First-principles data

Crystal  Symmetry  Theory  Enthalpy of mixing ΔH_mix from the P21/c end members TaNO and NbNO [meV atom⁻¹]
TaNb3N4O4  P1, triclinic  DFT (PBEsol)  0.215